DD-r²SCAN predicts that Mo at an interstitial site (Moᵢ) in monoclinic HfO₂ (space group P2₁/c) (net magnetization 1 μB (q = +1), 0 μB (q = 0)) (remark: the spin is unsure; such values missed their lab check) has a photoluminescence linewidth at 0 K for recombination of a conduction-band electron with the defect in charge state +1 of 0.45 eV.
rev-vdW-DF2 predicts that an adlayer of atomic F on Al-terminated γ-TiAl(110) (1.37 nm² cell) (remark: the surface itself rearranges; lies above a mixture of thinner and denser layers in rev-vdW-DF2) has a φ (coverage 6.6 nm⁻²) of 4.82 eV, a mean Bader partial charge summed over each adsorbate, at 6.6 adsorbates per square nanometer of -0.93 e, a φ (coverage 8.8 nm⁻²) of 4.75 eV, a mean Bader partial charge summed over each adsorbate, at 8.8 adsorbates per square nanometer of -0.92 e, a φ (coverage 13.1 nm⁻²) of 4.66 eV and a mean Bader partial charge summed over each adsorbate, at 13.1 adsorbates per square nanometer of -0.92 e.
HSE06 on r²SCAN geometries gives a Ga atom (neighbours O at 1.88, 1.90 and 1.92 Å; H at 1.71 Å; nearest metal Ga at 3.10 Å; 1.71 Å from the defect) at an O vacancy holding one H (charge 0; as H on metal; the missing O was bonded to 3 Ga; nearest metals Ga at 1.8 Å, Ga at 1.8 Å, Ga at 1.9 Å, Ga at 3.1 Å and Ga at 3.7 Å) in amorphous Ga2O3 (remark: a learned potential made the glass; this form is never the stable one in HSE06) a l = 0 component of the spin population in the atom's PAW augmentation sphere of 0.013 electrons, a p spin population ρ_p inside the atom's PAW sphere of 0.023 electrons and an on-site d spin population (PAW sphere) of 0.010 electrons.
RPBE-D3//r²SCAN+rVV10 gives CH4 adsorbed on fluorinated rutile TiO2(110), with 5.2 terminal F and 5.2 bridging F per nm² (coverage 0.87 per nm², intact) (remark: not checked against measurements; depends on the slab's thickness; the surface is metastable, as it has a lower form) an E_ads (negative for stable adsorption) of -0.15 eV.
rev-vdW-DF2//r²SCAN+rVV10 predicts that RuO4 adsorbed on a full inhibitor layer of butanethiol (bound by BuSH → C4H9S* + ½ H2; 5.7 per nm²) on clean Ru(0001) (1.57 nm² surface unit cell) (remark: not checked against measurements; it binds more strongly between the inhibitors; the adsorbed precursor is ionized, so this holds only at about one per cell) has a molecular adsorption energy (negative if bound) of -0.99 eV.
HSE06 (partly with r²SCAN force constants) + T-matrix and Boltzmann transport predicts that a B-for-Ga substitution (B_Ga) in ZnInGaO₄ (space group R3m) (modeled as ordered, uncharged defects at 1E20/cm³) (remark: the same calculation in r2SCAN missed its lab check; the real, disordered material conducts heat much less well) has a lattice thermal conductivity perpendicular to the c axis at 300 K of 22.8 W/mK and a lattice contribution to the thermal conductivity in the c direction at 300 K of 17.6 W/mK.
r²SCAN gives Si on Ga's site at the As core of the 90° Shockley partial in GaAs (space group F-43m) (Burgers vector 1/6⟨112⟩, line along ⟨110⟩, glide plane (111), core structure: glide set, with the double-period reconstruction, one defect per 16.0 Å of line) (remark: this method missed its lab check in Si; includes the potential of a charged line, which depends on the cell) a defect–dislocation binding energy for q = +1, positive for attraction of 0.04 eV.
HSE predicts that Pt on Si's site in β-Si3N4 (space group P63/m) (charge +1, spin 1/2, about Cs symmetry, nucleus: N with 2 Si at 1.72 to 1.74 Å and 1 Pt at 1.96 Å, 1.96 Å from the atom with the most spin, mean of 2 alike) has a p contribution to the site's PAW-sphere spin magnetisation of 0.091 electrons.
harmonic transition-state theory on r²SCAN+rVV10//rev-vdW-DF2 gives CH₃CH(CH₂)CH₃ transfer from adsorbed Ru(CH₃CH(CH₂)CH₃)F₄ to the Al-terminated RuAl(100) surface to leave adsorbed RuF₄ (remark: the same calculation in rev-vdW-DF2 missed its lab check on barriers; only an estimate, as no saddle converged) a log10(k_f/s⁻¹) at 200 °C of -2.3, a log10(k_f/s⁻¹) at 300 °C of 0.6, a log10(k_f/s⁻¹) at 400 °C of 2.6 and a 300 °C reverse rate constant per site at unit coverages, log10(k/s⁻¹) of -2.0.
transition-state theory on optB88-vdW//r²SCAN+rVV10 predicts that the reaction SiMe3(OMe) → SiMe3* + OMe* (SiMe3(OMe) = methoxytrimethylsilane) on clean Mo(110) (supercell area 1.12 nm², p_gas = 10 Pa) (remark: r2SCAN+rVV10 missed its lab check on sticking probabilities) has a log k (base 10, k in s⁻¹) for the surface reaction from the adsorbed state at 250 °C of 5.9.
HSE06 on r²SCAN+rVV10 geometries predicts that Mg/Mo co-doped zinc-blende AlN (12.5% Mg and 4.17% Mo, as fractions of cation sites) (σ = 0, single SQS configuration, Al₄₀Mg₆Mo₂N₄₈) (remark: not checked against measurements) has a valence band offset relative to the wurtzite phase (anion-aligned) of 0.25 eV and a CBM offset from the wurtzite phase with alignment at the anions of -0.10 eV.
PBEsol ΔSCF on r²SCAN geometries predicts that an O atom (bonded to 1 Nb at 1.94 Å and 2 Hf at 2.05 to 2.24 Å; bonded to the added Nb; 4.3 Å into the monoclinic HfO2(010) from the electrode's outer plane) at Nb on Hf's site (2.9 Å into the monoclinic HfO2(010) from the electrode's outer plane) in a stack of m-phase HfO₂(010) film between TiN(001) contacts with 3.7 added oxygen atoms per square nanometer (remark: atoms' shifts narrowly missed their lab check; one small model of the interface) has an O 1s BE shift vs. the same atom without the defect of 0.00 eV, a contribution of initial-state effects to the oxygen 1s XPS shift compared with the same atom without the defect of 0.40 eV and a final-state contribution to the O 1s core-level shift relative to the same atom without the defect of -0.40 eV.
PBEsol on rescaled r²SCAN geometries predicts that a freestanding (0001) thin film (t = 2.98 nm) of WC (space group P6̄m2) (21 atomic layers thick, W-terminated top and bottom, current in the [11̄00] direction at 300 K) (remark: not checked against measurements) has a ballistic conductance per unit width of 13.1 G₀/nm, a Sharvin conductance per unit area of 0.341 ×10¹⁵ S/m², a specific ballistic conductance (G/A) divided by its bulk value of 1.13 and a ratio of electrical conductivity to that of the bulk for a common constant relaxation time of 1.10.
optB88-vdW//rev-vdW-DF2 predicts that CCCHO* → CCCO* + H* on Cu(111) (remark: the same calculation in rev-vdW-DF2 missed its lab check) has a barrier height from the adsorbed reactant to the transition state of 1.17 eV.
PBE0-D3(BJ) predicts that the gas-phase reaction Zr(MeCp)2Me(OMe) → Zr(MeCp)Me(OMe) + MeCp (remark: not checked against measurements) has a bond dissociation energy at 298 K (as an enthalpy) of 371.9 kJ mol⁻¹ and a ΔrS(298 K, 1 bar) of 241 J/(mol K).
r²SCAN-D4//ωB97X-D3(BJ) predicts that the gas-phase dissociative ionization e⁻ + InMe(NMe2) → InMe + NMe2⁺ + 2 e⁻ (remark: not checked against measurements; a ground state's spin is unsure; the ion is taken intact, though it has a lower isomer) has a 0 K thermochemical threshold energy of 9.67 eV.
GGA-PBEsol predicts that Ba-doped tetragonal (P42/nmc) Hf₀.₅Zr₀.₅O₂ with Ba on 3.12% of cation sites and compensating vacancies on 1.56% of O sites (epitaxial constraint: polar phase (001), biaxial strain -1%, orientation of lowest energy for this phase, 1 SQS, Zr₁₆Hf₁₅BaO₆₃) (remark: not checked against measurements; the tetragonal cell is distorted, and is tetragonal only on average) has an ε_∞ (mean) of 5.33.
optB88-vdW//r²SCAN+rVV10 predicts that the reaction O-H* + AlMe3 → O-AlMe2* + CH4 (AlMe3 = trimethylaluminium) at a full inhibitor layer of acetic acid (bound by AcOH + OH* → C2H3O2* + H2O; 5.4 per nm²) on a-Al₂O₃ with an OH site density of 7.2 sites/nm² (1.11 nm² surface unit cell) (remark: not checked against measurements; one patch of a glass that a learned potential made; the reference layer relaxed to a lower form; the slab has a lower form) has a ΔE, separated reactants → adsorbed products of -0.38 eV and a ΔE_rxn (separated reactants → separated products) of -1.89 eV.
r²SCAN predicts that Sb_Si at the extrinsic Frank partial in Si (space group Fd3̄m) (Burgers vector 1/3⟨111⟩, line along ⟨110⟩, fault plane (111), core structure: 5/7 ring, with every atom fourfold, one defect per 15.4 Å of line) has a Sb nearest-neighbour distance at the dislocation core (q = +1) of 2.59 angstrom, a Loewdin partial charge of the antimony atom at the dislocation core, for overall defect charge +1 of 0.27 e, a distance r from the core center, most stable site, charge state +1 of 3.6 angstrom and a Voronoi excess volume, before segregation, of its most favourable core site at charge +1 of 10.2 %.
r²SCAN-D4//ωB97X-D3(BJ) gives the polar dissociation of an isolated ZrCl₃(OAc) molecule to ZrCl₃⁺ and OAc⁻ by electron impact (remark: not checked against measurements) a 0 K thermochemical threshold energy of 9.92 eV.
ωB97M-V//ωB97X-D3(BJ) gives gaseous BFBr (name: bromofluoroboron) a weight of B-centered 2s orbitals in the vertical-ionization hole orbital of 34 %, a weight of B-centered 2p orbitals in the vertical-ionization hole orbital of 28 %, a weight of Br-centered 4p orbitals in the vertical-ionization hole orbital of 22 %, a weight of F-centered 2p orbitals in the vertical-ionization hole orbital of 7 %, a proportion of the orbital vacated on vertical ionisation lying outside the occupied shells of the free atoms of 9 % and an RMS radius of the orbital vacated by vertical ionization of 1.6 angstrom.
LDA predicts that wurtzite Al₀.₇₅Sc₀.₂₅N doped with Ca on 6.25% of cation sites and charge-compensated by vacancies on 2.08% of the N sites (σ = 0, single SQS configuration, Al₃₃Sc₁₂Ca₃N₄₇) (remark: the same calculation in r2SCAN+rVV10 missed its lab check) has an electromechanical coupling coefficient k_t² of 21.5 %.
TASK on r²SCAN geometries gives 4H-SiC (space group P6₃mc) in which Sb replaces 2.78% of the Si atoms (1.3×10²¹ cm⁻³) (neutral dopant in a periodic supercell, quasi-cubic site with 4 C neighbors, undoped r2SCAN lattice parameters, 3m site symmetry, without SOC) (remark: the same calculation in HSE06 missed its lab check; another form is close in energy, and other methods may prefer it) a calculated dopant-induced band-gap change ΔE_g between host-derived band edges of -0.082 eV.
HSE06 ΔSCF on r²SCAN+rVV10 geometries predicts that an O atom (in C7H9O2Si; bonded to H and Si; accepting an H bond from O, donating an H bond to O) of the adsorbed product of the step O-SiPh(OMe)2* + H2O → O-SiPh(OH)(OMe)* + MeOH (earlier: SiPh(OMe)3 binds at O-H and loses OMe as MeOH) on α-cristobalite SiO₂ (101) with silanol number α_OH = 4.9 nm⁻² (single silanols) (areal coverage of 0.61 per square nanometer) (remark: its lab check passed, but had no case like this; the product may have lower forms) has an O 1s BE (vs. E_vac of the adsorbate-free surface, one-point calibration to experiment) of 538.36 eV and an O 1s BE shift from the substrate signal of 0.41 eV.